DFT results

* WSnSe4 (space group P2/m), at a pressure of 3 GPa: rVV10 D(E) averaged from about 0.2 eV below to about 0.2 eV above EF 0.391 states/eV per atom
* Ga3W2 (space group P4/m): r2SCAN meta-GGA D(E) averaged from about 0.2 eV below to about 0.2 eV above EF 0.458 states/eV per atom
* cubic perovskite NbBaO3: r2SCAN+rVV10 D(E) averaged from about 0.2 eV below to about 0.2 eV above EF 0.259 states/eV per atom
* FeCoPtNi (space group Pmmm): DFT (PBE) D(E) averaged from about 0.2 eV below to about 0.2 eV above EF 0.698 states/eV per atom, average Fermi velocity 3.404 10⁵ m/s, near-EF spin polarization -49.46 %, largest atomic spin magnetic moment 2.906 Bohr magnetons
* InGaAsSb (space group R3m), -1.5% biaxial strain in the (0001) plane: PBE+D3(BJ) D(E) averaged from about 0.2 eV below to about 0.2 eV above EF 0.109 states/eV per atom
* Mn2FeCo (space group Pmm2): DFT-LDA (remark: doubtful) D(E) averaged from about 0.2 eV below to about 0.2 eV above EF 1.158 states/eV per atom, average Fermi velocity 2.736 10⁵ m/s
* InAl3C3 (space group P-6m2): LAK D(E) averaged from about 0.2 eV below to about 0.2 eV above EF 0.170 states/eV per atom
* EuTa2O6 (space group P4/mmm), -2.4% biaxial strain in the (001) plane, other dimensions held: DFT (PBE) D(E) averaged from about 0.2 eV below to about 0.2 eV above EF 0.412 states/eV per atom, near-EF spin polarization 81.87 %, largest atomic spin magnetic moment 6.478 Bohr magnetons, strain energy 26.34 meV per atom, average in-plane normal stress (+ tensile, − compressive) -12.80 GPa
* PtNbTe4 (space group P2/m): r2SCAN+rVV10 D(E) averaged from about 0.2 eV below to about 0.2 eV above EF 0.604 states/eV per atom
* ZrTaC (space group P3m1): r2SCAN meta-GGA D(E) averaged from about 0.2 eV below to about 0.2 eV above EF 0.927 states/eV per atom, average Fermi velocity 3.004 10⁵ m/s
* InZr2C MAX phase, (0001) in-plane biaxial strain of +3%, no out-of-plane cell relaxation: vdW-DF-cx D(E) averaged from about 0.2 eV below to about 0.2 eV above EF 0.304 states/eV per atom
* Pt5La (space group P6/mmm), -1.5% (0001) biaxial strain: PW91 (remark: doubtful) D(E) averaged from about 0.2 eV below to about 0.2 eV above EF 0.613 states/eV per atom
* AlNi2Mn (space group Fm-3m), -3% uniaxial deformation along [001]: DFT (PBEsol) D(E) averaged from about 0.2 eV below to about 0.2 eV above EF 0.660 states/eV per atom, average Fermi velocity 4.249 10⁵ m/s, near-EF spin polarization -33.32 %, largest atomic spin magnetic moment 3.181 Bohr magnetons, strain energy 1.607 meV per atom, uniaxial stress (+ tensile, − compressive) -1.296 GPa
* PtCo2Nb (space group P4/mmm): DFT (PBEsol) D(E) averaged from about 0.2 eV below to about 0.2 eV above EF 0.542 states/eV per atom, average Fermi velocity 3.058 10⁵ m/s, near-EF spin polarization -33.90 %, modulus of rigidity (Hill average) 147.6 GPa, VRH Young's modulus 373.9 GPa, elastic stiffness coefficient c11 429.8 GPa
* CuHgBa2O4 (space group P4/mmm), (100) in-plane biaxial strain of +2.4%, no out-of-plane cell relaxation: DFT (PBEsol) D(E) averaged from about 0.2 eV below to about 0.2 eV above EF 0.092 states/eV per atom, average in-plane normal stress (+ tensile, − compressive) 3.471 GPa
* B2 CdAu: revPBE D(E) averaged from about 0.2 eV below to about 0.2 eV above EF 0.246 states/eV per atom, average Fermi velocity 15.16 10⁵ m/s
* Fe2SeTe (space group Pmmn), -2.4% uniaxial strain along [001]: r2SCAN meta-GGA D(E) averaged from about 0.2 eV below to about 0.2 eV above EF 0.924 states/eV per atom, near-EF spin polarization -40.00 %, largest atomic spin magnetic moment 2.324 Bohr magnetons
* Ni3PtGeSi3 (space group Pm), -0.8% (001) biaxial strain: r2SCAN meta-GGA D(E) averaged from about 0.2 eV below to about 0.2 eV above EF 0.320 states/eV per atom
* AlBiLa2O6 (space group P4/mmm): AM05 D(E) averaged from about 0.2 eV below to about 0.2 eV above EF 0.320 states/eV per atom
* CuSn3O4 (space group Pmm2): r2SCAN meta-GGA D(E) averaged from about 0.2 eV below to about 0.2 eV above EF 0.206 states/eV per atom
* MoTiS3Se (space group P3m1), -1% uniaxial deformation along [11-20]: DFT (PBE) D(E) averaged from about 0.2 eV below to about 0.2 eV above EF 0.197 states/eV per atom
* ZrCd2 (space group Fd-3m): r2SCAN meta-GGA D(E) averaged from about 0.2 eV below to about 0.2 eV above EF 1.255 states/eV per atom
* HgPbSeTe (space group R3m), at a pressure of 0.5 GPa: DFT (PBEsol) D(E) averaged from about 0.2 eV below to about 0.2 eV above EF 0.287 states/eV per atom, average Fermi velocity 6.031 10⁵ m/s
* IrSi2 (space group Fm-3m), -1.2% uniaxial deformation along [001]: WC D(E) averaged from about 0.2 eV below to about 0.2 eV above EF 0.343 states/eV per atom, average Fermi velocity 8.088 10⁵ m/s
* Nb3Ta2C5 (space group R-3m), +1% (0001) biaxial strain: LAK D(E) averaged from about 0.2 eV below to about 0.2 eV above EF 0.361 states/eV per atom
* Hf4GaAlC2 (space group P-6m2): revPBE D(E) averaged from about 0.2 eV below to about 0.2 eV above EF 0.294 states/eV per atom
* PdPt2IrSi4 (space group Pm), -0.5% uniaxial deformation along [010]: DFT (PBEsol) D(E) averaged from about 0.2 eV below to about 0.2 eV above EF 0.239 states/eV per atom, strain energy 0.173 meV per atom, uniaxial stress (+ tensile, − compressive) -0.754 GPa
* Mg4CuAs3 (space group P-6m2): revPBE D(E) averaged from about 0.2 eV below to about 0.2 eV above EF 0.155 states/eV per atom
* H2TaVS6 (space group R3): DFT-LDA D(E) averaged from about 0.2 eV below to about 0.2 eV above EF 0.310 states/eV per atom
* NiMn2O3 (space group P-3m1), -0.8% uniaxial deformation along [0001]: DFT (PBE) (remark: doubtful) D(E) averaged from about 0.2 eV below to about 0.2 eV above EF 1.012 states/eV per atom, near-EF spin polarization -28.08 %
* delta′-NbN (space group P6_3/mmc): DFT (PBEsol) D(E) averaged from about 0.2 eV below to about 0.2 eV above EF 0.207 states/eV per atom, average Fermi velocity 4.518 10⁵ m/s
* Mo2CoNiSi2 (space group R-3m): DFT-LDA D(E) averaged from about 0.2 eV below to about 0.2 eV above EF 1.127 states/eV per atom, near-EF spin polarization 14.81 %, largest atomic spin magnetic moment 0.629 Bohr magnetons